Calculated properties

Task: estimate the hybrid DFT (HSE06) result for the (001) facet of tetragonal LaPd4Sn2 (P42/mnm) (d_slab = 10.6 Å).
Answer: calculated Eg 0.00 eV

Task: estimate the DFT (PBEsol) result for the (001) facet of monoclinic BaTeO4 (P21/c) (d_slab = 6.8 Å).
Answer: calculated Eg 2.47 eV

Q: What does hybrid DFT (HSE06) give for orthorhombic BeZnS2 (Pmn21)?
A: The calculated Eg is 3.89 eV.

Q: What does hybrid DFT (HSE06) give for the (101) facet of tetragonal TaAu (P4/mmm) (d_slab = 11.8 Å)?
A: The calculated Eg is 0.00 eV.